First-principles data

HSE06 gives a Te dopant on a Sb site in famatinite Cu3SbS4 in I-42m, tetragonal (1 in 4) a ΔE_sub of 1.85 eV.